Q: What does DFT-PBEsol give for In4GeSb2S in I-42m?
A: The single-crystal elastic constant C44 is 26.29 GPa, the ν$_{VRH}$ is 0.305, the polycrystalline longitudinal sound velocity is 3.653 km/s, the transverse acoustic velocity v$_T$ in polycrystalline form is 1.933 km/s and the elastic Debye temperature θ$_D$ is 204.8 K.